We ran revTPSS on Co2Al3 (space group P-3m1) and found that its density of states within about 0.4 eV of the Fermi level is 0.737 states/eV per atom. When Ag8AuIn3 (space group P3m1, no. 156) is calculated with rMS-RPBEl (remark: doubtful), the density of states within about 0.4 eV of the Fermi level is 0.246 states/eV per atom. When MoSi (space group P4/nmm, no. 129) is calculated with HISS, the density of states within about 0.4 eV of the Fermi level is 0.255 states/eV per atom. We ran r2SCAN+SOC on AlCu2Ta (space group P4mm, no. 99) and found that its density of states within about 0.4 eV of the Fermi level is 0.365 states/eV per atom. When Ba11Sr3 (space group C2/m, no. 12) is calculated with PBEsol, the density of states within about 0.4 eV of the Fermi level is 1.720 states/eV per atom. When the V_Y^{0} defect in Al2LaY (space group Fm-3m, no. 225) (32-atom simulation cell) is calculated with PBEsol, the density of states within about 0.4 eV of the Fermi level is 0.541 states/eV per atom. When NiPtRuV (space group Pmmm, no. 47) is calculated with r2SCAN, the density of states within about 0.4 eV of the Fermi level is 0.921 states/eV per atom. When Co5GaNi2 (space group Amm2, no. 38) is calculated with r2SCAN+rVV10, the density of states within about 0.4 eV of the Fermi level is 0.790 states/eV per atom, the spin polarisation near the Fermi level is -60.45 % and the largest spin moment on one atom is 1.981 μB.